Computed values

| Formula | System | Functional | Remark | Result |
|---|---|---|---|---|
| H-free amorphous silicon oxycarbide with 9 at.% C (Si42C10O64 model) | reaction Si-C + HF → Si-F + H-C of one molecule with one Si-C bond, at one 1.98 Å bond picked for a low product, with the attacked Si bonded to 3 O and 1 C, and the leaving C to 4 Si at angles of 108°, 108° and 120° to the bond | r2SCAN on r2SCAN+rVV10 geometries | the same calculation in r2SCAN+rVV10 missed its lab check on reaction energies; the glass is a bond-switching model | energy change on reaction, starting from the free gas and the gas-free glass (negative when favoured) -2.48 eV |
| (2×1)-reconstructed Si(100) carrying one H on every dimer atom | etch step (*Si)SiF3 + F(g) → *Si• + SiF4(g) (F• breaking the last Si-Si back bond; once the site has reacted with 2 HF), in-plane supercell area: 1.18 nm2 | r2SCAN+rVV10 | not checked against measurements; its electronic state is in doubt | energy change from the separated reactants to the products as adsorbed, desorption not included -4.52 eV; reaction energy of the product desorption step 0.30 eV |
| reaction Ru(hfac)(CO)2* → Ru(hfac)(CO)* + CO* on Ru(0001) | hfac: hexafluoroacetylacetonate | rev-vdW-DF2 | this method puts whole depositions too far uphill | ΔEr (each adsorbed species calculated separately) 0.06 eV |
| SiH3I* dissociation to SiH2I* + H* over the Ru/Si-terminated CsCl-type RuSi(110) slab | - | rev-vdW-DF2 | not checked against measurements; a pose with a barely broken bond is lower | ΔEr (each adsorbed species calculated separately) -0.11 eV |
| non-crystalline SiO2 with 4.1 surface OH groups per square nanometer | reaction [C2H3O2]* + MoO2Br2 → Br* + [C2H3O2]MoO2Br at a full inhibitor layer of acetic acid (bound by AcOH + OH* → C2H3O2* + H2O; 3.4 per nm²), 1.45 nm² periodic slab model | HSE06-D3(BJ)//r2SCAN+rVV10 | not checked against measurements; one patch of a glass that a learned potential made; the by-product is still bonded; the slab has a lower form | reaction energy ΔEr from isolated reactants to the intermediate before by-product release 0.48 eV |
| I abstraction from adsorbed cyclo[CH(SiI)CHCHCHCH] giving adsorbed cyclo[CH(Si)CHCHCHCH] and adsorbed I on Ni-terminated δ-Ni2Si(100) (b < a < c setting) | - | rev-vdW-DF2 | not checked against measurements | ΔEr (each adsorbed species calculated separately) -0.89 eV |
| bare Co(0001) | reaction [C6H5N]H* + Hf(NMe2)4 → [C6H5N]Hf(NMe2)3* + HNMe2 (Hf(NMe2)4 = tetrakis(dimethylamido)hafnium) at a full inhibitor layer of aniline (bound by aniline → C6H6N* + ½ H2; 2.0 per nm²), 1.47 nm² cell | rev-vdW-DF2//r2SCAN+rVV10 | not checked against measurements | reaction energy with the products still adsorbed, referenced to the separated reactants -0.63 eV |
| β-Si3N4(0001) with 6.0 NH2 and 6.0 NH per nm² | reaction N-SiH2I* + NH2 → N-SiHI* + NH3 (hydrogen abstraction by a radical; following N-H* + SiH2I2 → N-SiH2I* + HI; the grafted Si is bonded to one NH of the surface), 1.50 nm² cell | HSE06-D3(BJ)//r2SCAN+rVV10 with a CCSD(T) cluster correction | not checked against measurements | energy of reaction ΔEr (reactants and products both separated) -0.87 eV; net energy change for adsorption plus surface reaction, starting from separated reactants and excluding product desorption -1.16 eV; energy cost of releasing the product molecule from the surface into the gas phase 0.29 eV |
| Si36N22C28H54 model of a-SiCN:H at 39 at% H | reaction Si-CH3 + NH3 → Si-NH2 + CH4 of one molecule with one Si-CH3 bond, one typical bond, r = 1.87 Å, θ(Si–C–X) = 110°/111°/113°, nearest neighbors of attacked Si: 2 N and 2 C, of leaving C: 3 H and 1 Si | PBE0-D3(BJ) on r2SCAN+rVV10 geometries | the same calculation in r2SCAN+rVV10 missed its lab check on reaction energies; the glass is a bond-switching model | reaction energy (relative to the gas-phase molecule and pristine glass, by-product in the gas phase, negative if exothermic) -0.68 eV |
| formation of SiH2* and iPr-amd* from SiH2N(C(CH3)(NCH(CH3)2))(CH(CH3)2)* on the CoSi2(110) surface terminated by Co and Si atoms | iPr-amd: N,N'-diisopropylacetamidinate | rev-vdW-DF2 | not checked against measurements | ΔEr (each adsorbed species calculated separately) -0.19 eV |
| dissociation step Mo(NH3)(CO)2(ad) → Mo(CO)2(ad) + NH3(ad) on β-Mo2N(001) with mixed Mo/N termination | - | rev-vdW-DF2 | this method puts whole depositions too far uphill; the surface itself rearranges; the program warned about an electronic state | ΔEr (each adsorbed species calculated separately) 0.10 eV |
| amorphous SiO2 with one OH group to six Si (modelled as Si36O75H6) | reaction Si-OH + HCl → Si-Cl + H2O of one molecule with one Si-OH bond, at one 1.62 Å bond picked for a low transition state, with the attacked Si bonded to 4 O, and the leaving O to 1 H and 1 Si at an angle of 118° to the bond | r2SCAN on r2SCAN+rVV10 geometries | the same calculation in r2SCAN+rVV10 missed its lab check on reaction energies; the glass is a bond-switching model | reaction energy (relative to the gas-phase molecule and pristine glass, by-product in the gas phase, negative if exothermic) 0.22 eV |
| the reaction BH3* → BH2* + H* on Cu(111) | - | rev-vdW-DF2 | not checked against measurements | ΔEr (each adsorbed species calculated separately) 0.46 eV |
| reaction Ni(dmap)* + H* → Ni* + Hdmap* on Ni/Si-terminated NiSi(111) | Hdmap: 1-dimethylamino-2-propanol, dmap: 1-dimethylamino-2-propoxide | r2SCAN+rVV10//rev-vdW-DF2 | this method puts whole depositions too far uphill | ΔEr (each adsorbed species calculated separately) 1.99 eV |
| surface reaction SiH3CH3_ads → CH3_ads + SiH3_ads on Mo3Si(110), Si termination | - | rev-vdW-DF2 | not checked against measurements | ΔEr (each adsorbed species calculated separately) 0.18 eV |
| Rh(111) with a terrace Cl coverage of 1.0 nm⁻² | etch step *RhCl2 + *Cl → RhCl3(g) (the Rh is an adatom, and takes Cl from the terrace), in-plane supercell area: 0.99 nm2 | rev-vdW-DF2//r2SCAN+rVV10 | not checked against measurements; its electronic state is in doubt; r2SCAN+rVV10's magnetism here may be an artefact | ΔEr for forming the adsorbed products, before they desorb 0.32 eV; reaction energy with the product kept adsorbed in its lowest-energy geometry found 0.25 eV |
| reaction TaNI* → TaN* + I* on N-terminated ε-TaN(10-11) | - | RPBE//rev-vdW-DF2 | this method puts whole depositions too far uphill | ΔEr (each adsorbed species calculated separately) 0.12 eV |
| elementary step SiN(CH3)2* → N(CH3)2* + Si* on the Si-terminated (110) surface of Mo5Si3 | - | r2SCAN+rVV10//rev-vdW-DF2 | not checked against measurements | ΔEr (each adsorbed species calculated separately) 0.10 eV |
| reaction Al(CH3CH(CH2)CH3)3* + Ti(N(CH3)2)2Cl2* → Al(CH3CH(CH2)CH3)3Cl* + Ti(N(CH3)2)2Cl* on Al-terminated γ-TiAl(110) | - | r2SCAN+rVV10//rev-vdW-DF2 | this method puts whole depositions too far uphill; the slab's lower magnetic state isn't used | ΔEr (each adsorbed species calculated separately) 0.20 eV |
| *CCHCHCHCHC → *CCHCHCHCC + *H over Ir(111) | - | rev-vdW-DF2 | not checked against measurements | ΔEr (each adsorbed species calculated separately) 0.47 eV |
| the reaction SiCl3OC(CH3)(CHC(CH3)(O))* → acac* + SiCl3* on Si-terminated NiSi2(111) | acac: acetylacetonate | RPBE//rev-vdW-DF2 | not checked against measurements; a lower, chelated state may have been missed | ΔEr (each adsorbed species calculated separately) -0.43 eV |
| bond scission in MoO2Br* yielding MoOBr* + O* on hexagonal MoSi2(10-11) terminated by Si atoms | - | RPBE//rev-vdW-DF2 | this method puts whole depositions too far uphill | ΔEr (each adsorbed species calculated separately) 0.03 eV |
| Si46N32C26H28 model of a-SiCN:H at 21 at% H | reaction Si-H + HF → Si-F + H2 of one molecule with one Si-H bond, one site selected for low TS energy, d(Si–H) = 1.47 Å, attacked Si with 1 H, 2 N and 1 C neighbors, leaving H with 1 Si | rev-vdW-DF2 on r2SCAN+rVV10 geometries | the same calculation in r2SCAN+rVV10 missed its lab check on reaction energies; the glass is a bond-switching model; this glass's gap and easiest reactions may be those of defects | reaction energy (relative to the gas-phase molecule and pristine glass, by-product in the gas phase, negative if exothermic) -1.18 eV |
| the reaction BNB* → BN* + B* on Mo(321) | - | optB88-vdW//rev-vdW-DF2 | not checked against measurements | ΔEr (each adsorbed species calculated separately) -0.65 eV |